{"compound": "bare Ru(0001) versus methylated amorphous SiO2 (a model of SiOCH), with 2.8 Si-CH3 and 1.4 OH per nm²", "system": "initial uptake of tricarbonyl(1,3-cyclohexadiene)ruthenium after the inhibitor butylphosphonic acid (100 Pa; a layer with a one-molecule gap in each cell wherever it stays, which leaves SiOCH with none), precursor at 10 Pa", "method": "transition-state theory on optB88-vdW//r²SCAN+rVV10 (no better than guessing on published processes)", "remark": "r2SCAN+rVV10 missed its lab check on sticking probabilities; first steps on ideal surfaces, not a film's selectivity; one patch of a glass that a learned potential made; the limits are for a further step that takes 1 s or no time; the slab may have a lower form; this approach missed its lab check on selectivity; uptake on Ru(0001) is rough", "lower bound on the uptake rate on Ru(0001) relative to that on SiOCH at 150 °C, as log10": -18.8, "lower bound on the uptake rate on Ru(0001) relative to that on SiOCH at 250 °C, as log10": -15.4, "upper bound on log10 of the uptake-rate ratio, Ru(0001) to SiOCH, at 150 °C": -17.2, "upper bound on log10 of the uptake-rate ratio, Ru(0001) to SiOCH, at 250 °C": -13.5}